DFT results

[r2SCAN] Si2BAs in #122: number of electrons in occupied 4p states per As atom = 3.6, As 4p-band center vs. VBM (occupied states) = -4.13 eV
[r2SCAN+rVV10] C4H2ClF6N3O in #2: number of electrons in occupied 2p states per N atom = 3.3, N 2p-band center vs. VBM (occupied states) = -5.23 eV, number of electrons in occupied 3p states per Cl atom = 5.0, Cl 3p-band center vs. VBM (occupied states) = -3.43 eV, number of electrons in occupied 2p states per F atom = 5.2, F 2p-band center vs. VBM (occupied states) = -5.99 eV
[r2SCAN] BaCe2MnN4 in #63: number of electrons in occupied 5p states per Ba atom = 5.9, Ba 5p-band center vs. VBM (occupied states) = -13.28 eV, number of electrons in occupied 5d states per Ce atom = 1.7, Ce 5d-band center vs. VBM (occupied states) = -3.00 eV, number of electrons in occupied 4f states per Ce atom = 0.9, Ce 4f-band center vs. VBM (occupied states) = -1.61 eV
[r2SCAN] La3AuGe3 in #44: number of electrons in occupied 4s states per Ge atom = 1.4, Ge 4s-band center vs. EF (occupied states) = -8.47 eV, number of electrons in occupied 4p states per Ge atom = 2.9, Ge 4p-band center vs. EF (occupied states) = -2.44 eV
[r2SCAN+rVV10] Li2CeAcSe4 in #10: number of electrons in occupied 4p states per Se atom = 4.7, Se 4p-band center vs. VBM (occupied states) = -2.72 eV
[r2SCAN] YVPt2Sn2 in Pmn21: number of electrons in occupied 5s states per Sn atom = 1.4, Sn 5s-band center vs. VBM (occupied states) = -7.61 eV, number of electrons in occupied 5p states per Sn atom = 3.0, Sn 5p-band center vs. VBM (occupied states) = -2.73 eV
[r2SCAN] Gd3BiRh4O14 in #166: number of electrons in occupied 6p states per Bi atom = 1.2, Bi 6p-band center vs. EF (occupied states) = -4.90 eV, number of electrons in occupied 4d states per Rh atom = 7.0, Rh 4d-band center vs. EF (occupied states) = -3.06 eV, number of electrons in occupied 2p states per O atom = 4.8, O 2p-band center vs. EF (occupied states) = -3.82 eV
[r2SCAN] TiIrGa in #189: number of electrons in occupied 3d states per Ti atom = 2.8, Ti 3d-band center vs. EF (occupied states) = -2.34 eV, number of electrons in occupied 5d states per Ir atom = 7.9, Ir 5d-band center vs. EF (occupied states) = -3.43 eV, number of electrons in occupied 4s states per Ga atom = 1.1, Ga 4s-band center vs. EF (occupied states) = -7.45 eV